First-principles data

- GeBiInTe4, 2D sheet, uniaxial strain of -1.2% parallel to the shortest primitive vector: hybrid DFT (HSE06) (remark: doubtful: the cells may differ in a second way, such as a distortion that only some of them made, so their differences needn't come from the stated change) calculated band gap 0.44 eV